Calculated properties

With PET-OMat-S (machine-learned potential), we obtain for RhMnTe (F-43m, No. 216) a lowest optical phonon at the zone centre (negative if imaginary) of 156.3 cm⁻¹.
With PET-MAD-S 1.6 (machine-learned potential), we obtain for Cd2HgSSe2 (I-4m2) a lowest optical phonon at the zone centre (negative if imaginary) of 24.95 cm⁻¹.
Calculations on AgGdMg (P-62m, No. 189) with SevenNet-0 (machine-learned potential) (remark: not the ground state) yield a lowest optical phonon at the zone centre (negative if imaginary) of 53.60 cm⁻¹.
Calculations on Al₆Co₅Fe (Cmmm, No. 65) with GGA-PBEsol yield a lowest optical phonon at the zone centre (negative if imaginary) of 168.7 cm⁻¹.
With SevenNet-l3i5 (machine-learned potential), we obtain for YTaN2O (Pnma) a lowest optical phonon at the zone centre (negative if imaginary) of -102.6 cm⁻¹.
Calculations on silver orthotellurate (Ag₆TeO₆) (R-3, No. 148) with MACE-MPA-0 (machine-learned potential) yield a lowest optical phonon at the zone centre (negative if imaginary) of 37.57 cm⁻¹.
With GGA-PBEsol, we obtain for Ga₂ScLa (Fm-3m, No. 225) a lowest optical phonon at the zone centre (negative if imaginary) of 146.3 cm⁻¹.
Calculations on AuSr₂N (R-3m, No. 166) with GGA-PBEsol yield a lowest optical phonon at the zone centre (negative if imaginary) of 62.26 cm⁻¹.
With MACE-MPA-0 (machine-learned potential), we obtain for OsCrKO₆ (P312, No. 149) (remark: not the ground state) a lowest optical phonon at the zone centre (negative if imaginary) of 87.25 cm⁻¹.
With EAM (force field), we obtain for Cu₂NiCo₄ (R3m, No. 160) a lowest optical phonon at the zone centre (negative if imaginary) of 54.58 cm⁻¹.
Calculations on IrPt2Sn4 (R-3m) with PET-OMat-S (machine-learned potential) yield a lowest optical phonon at the zone centre (negative if imaginary) of 46.67 cm⁻¹.
With GGA-PBEsol, we obtain for AlIn₄P₂As₃ (Cm, No. 8) a lowest optical phonon at the zone centre (negative if imaginary) of 47.00 cm⁻¹.
Calculations on Zr2NiSi2 (C2/m) with GGA-PBEsol yield a lowest optical phonon at the zone centre (negative if imaginary) of 110.3 cm⁻¹.
Calculations on Al₃Co₄Ta (I4/mmm, No. 139) with GGA-PBEsol yield a lowest optical phonon at the zone centre (negative if imaginary) of 174.1 cm⁻¹.
Calculations on W₃B₂ (P4/mbm, No. 127) with GGA-PBEsol yield a lowest optical phonon at the zone centre (negative if imaginary) of 106.1 cm⁻¹.
With PET-OMAD-S+D3(BJ) (machine-learned potential), we obtain for PdLi₂I₆ (P-31m, No. 162) a lowest optical phonon at the zone centre (negative if imaginary) of 25.78 cm⁻¹.